B2 HfRu, in the unit cell of LuRu; PBEsol; electronic DOS in a window of about ±0.2 eV centered on the Fermi energy 0.221 states/eV per atom; average electron speed at the Fermi level 5.624 10⁵ m/s
delafossite CuScO2 [R-3m]; PBEsol; elastic stiffness coefficient c33 395.0 GPa; elastic stiffness coefficient c44 19.57 GPa; νH 0.357; longitudinal acoustic velocity (polycrystalline average) 6.753 km s⁻¹; S-wave velocity of the polycrystalline material 3.182 km s⁻¹; Debye temperature from elastic wave velocities 459.0 K
C15 TaV₂; PBEsol; room-temperature resistivity 87 μΩ cm
trigonal TiSiC₂ [P3m1], uniaxial strain ∥ [11̄00]: +2%; PBEsol; S-wave velocity of the polycrystalline material 4.620 km s⁻¹; Debye temperature from elastic wave velocities 680.5 K
trigonal TiNbGe [P3m1]; PBEsol; ρλ figure of merit for basal-plane transport 10.39 10⁻¹⁶ Ω m²; bulk resistivity × MFP, c direction 71.83 10⁻¹⁶ Ω m²
tetragonal TiCoCu₂ [P4mm]; r²SCAN; average electron speed at the Fermi level 2.977 10⁵ m/s; direction-averaged Drude plasma frequency 3.568 eV; Drude plasma frequency for light polarized in the basal plane 4.159 eV; intraband plasma frequency ωp (E ∥ c) 1.901 eV; ρ0λ averaged over transport directions 15.17 10⁻¹⁶ Ω m²; ρλ figure of merit for basal-plane transport 11.20 10⁻¹⁶ Ω m²
tetragonal NiIr₃ [P4/mmm]; PET-OMat-S (machine-learned potential); volume per atom 14 Å³/atom
Ti2CuAl [P4/mmm]; PBE; computed Eg 0.0 eV
calcite-type InBO₃ [R3̄c]; PBEsol; Debye temperature from elastic wave velocities 551.4 K
β-CoAl, uniaxial strain ∥ [110]: +0.75%; SevenNet-l3i5 (machine-learned potential) (remark: without LO-TO splitting); highest-frequency Γ mode without LO–TO splitting 304 1/cm
alpha-GaF₃; PBE; computed minimum direct band gap 5.036 eV [experimental value: band gap = 9.8 eV]
tetragonal Na₂HgI₄ [P4̄2m]; PBEsol; elastic stiffness coefficient c44 0.32 GPa
tetragonal B₃N₂As [I4̄m2], +0.8% biaxial strain parallel to (001); PBEsol; polycrystalline shear modulus in the Voigt-Reuss-Hill approximation 217.9 GPa; VRH Young's modulus 503.5 GPa; elastic stiffness coefficient c11 537.6 GPa; elastic stiffness coefficient c12 54.38 GPa; elastic stiffness coefficient c13 127.4 GPa
tetragonal YScAl₂N₄ [P4mm]; r²SCAN (remark: doubtful); electron effective mass 0.28 m_0
delta-Al₃Ni₂, +3% [0001] uniaxial strain, lateral dimensions fixed; WC; electronic DOS in a window of about ±0.2 eV centered on the Fermi energy 0.264 states/eV per atom
α-GeTe [R3m]; PBEsol; bulk elastic modulus 44 GPa [experimental value: bulk modulus = 49.9 GPa]